compound, case, theory, remark, result
PF3 on Ru(0001) with 9.8 preadsorbed O atoms per nm², A = 1.02 nm², RPBE//rev-vdW-DF2, the same calculation in rev-vdW-DF2 missed its lab check on clean surfaces, binding energy to the surface (negative if bound) -0.55 eV; ΔΔE_ads vs. clean surface (positive = weaker binding) 0.66 eV
"SiCl4/Si(110):H, with each top-layer Si bonded to a single H", molecularly adsorbed at 0.80 per nm², CCSD(T)-corrected RPA+rSE//r²SCAN+rVV10, not checked against measurements, ΔE_ads (negative means binding) -0.30 eV
"aniline adsorbed on fluorinated monoclinic HfO2(-111), with 18.3 F per nm²", "coverage 0.76 per nm², intact", HSE06-D3//r²SCAN+rVV10, "not checked against measurements; the surface is metastable, as it has a lower form; a bond of the surface opens", ΔE_ads (negative means binding) -1.77 eV
"aniline adsorbed on bare α-quartz SiO2(0001), closed by siloxane bridges", molecularly adsorbed at 0.70 per nm², rev-vdW-DF2//r²SCAN+rVV10, not checked against measurements, ΔE_ads (negative means binding) -0.46 eV
NH3 adsorbed on CO-precovered Mo(110) with 7.1 CO per nm², A = 1.12 nm², RPBE//rev-vdW-DF2, the same calculation in rev-vdW-DF2 missed its lab check on clean surfaces, binding energy to the surface (negative if bound) -0.78 eV; ΔΔE_ads vs. clean surface (positive = weaker binding) -0.12 eV
atomic I adsorbed on Si-terminated hexagonal MoSi2(10-11), -, r²SCAN+rVV10//rev-vdW-DF2, the same calculation in rev-vdW-DF2 missed its lab check; the surface itself rearranges, "binding energy to the surface (negative if bound) -2.79 eV; formation energy (reference species: HI(g), H2(g)) -1.70 eV"
HNEtMe adsorbed on bare RuAl(110), "coverage 1.00 per nm², intact", rev-vdW-DF2, the same calculation in r2SCAN+rVV10 missed its lab check, ΔE_ads (negative means binding) -1.34 eV
"SiH4 adsorbed on chlorinated α-Al2O3(0001), with 5.1 terminal Cl and 5.1 bridging OH per nm²", "coverage 0.73 per nm², intact", RPBE-D3//r²SCAN+rVV10, not checked against measurements, ΔE_ads (negative means binding) -0.15 eV
adsorbed SiH4 on rutile TiO2(110) after fluorination to 5.2 terminal plus 5.2 bridging F per nm², molecularly adsorbed at 0.87 per nm², HSE06-D3//r²SCAN+rVV10, "not checked against measurements; depends on the slab's thickness; the surface is metastable, as it has a lower form; at best metastable, as a reacted form is lower in r2SCAN+rVV10", ΔE_ads (negative means binding) -0.26 eV